First-principles data

CaYRh4 in F-43m by PBEsol -> max. Γ phonon freq. (computed cell) 272.4 1/cm, Poisson's ratio from the Hill-averaged bulk and shear moduli 0.318, vL (polycrystal) 5.314 km/s, vt (polycrystal) 2.746 km/s, θD^el 354.7 K